crystal & case & theory & mean Born effective charge of Ba [e] & mean Born effective charge of Zr [e] & mean Born effective charge of Hf [e] & mean Born effective charge of O [e] \\
\hline
Ba-doped monoclinic Hf$_{0.25}$Zr$_{0.75}$O$_{2}$ (P21/c) with Ba on 3.12% of cation sites and charge-compensating vacancies on 1.56% of O sites & relaxed lattice parameters and positions (zero stress), one Zr$_{24}$Hf$_{7}$BaO$_{63}$ SQS, no configurational averaging & r2SCAN+rVV10 & 2.90 & 5.25 & 5.22 & -2.63 \\